According to DFT-PBEsol, Nb2W5 in R-3m (remark: without LO-TO splitting) has a top zone-centre optical mode of 244 cm^-1.